Computed values

* CeO8Zr3 [Pm-3m, cubic]: GGA-PBE ΔH_f -3.38 eV atom⁻¹
* TiGeSi [Fdd2]: r²SCAN ΔH_f -0.44 eV atom⁻¹
* 1T-TiTe2 [P-3m1]: r²SCAN+D3(BJ)-ATM ΔH_f -0.83 eV atom⁻¹ [experiment: formation enthalpy -50.9 kcal/mol]
* TeZn [P6_3mc, hexagonal]: MACE-MPA-0 (machine-learned potential) ΔH_f -0.50 eV atom⁻¹ [experiment: TeZn (F-43m): formation enthalpy -28.1 kcal/mol (298 K)]
* SSe3W2 [Cm, monoclinic]: vdW-DF (remark: doubtful: it includes the strain energy of another functional's geometry) ΔH_f -0.46 eV atom⁻¹
* Ge2N4Sn [Imma, orthorhombic]: vdW-DF-cx (remark: doubtful: it includes the strain energy of another functional's geometry) ΔH_f -0.05 eV atom⁻¹
* C2N2Nb3Ti [P-6m2, hexagonal]: WC (remark: doubtful: it includes the strain energy of another functional's geometry) ΔH_f -1.18 eV atom⁻¹
* InSbSeTe2 [Pm]: r²SCAN (remark: doubtful: it includes the strain energy of another functional's geometry) ΔH_f -0.32 eV atom⁻¹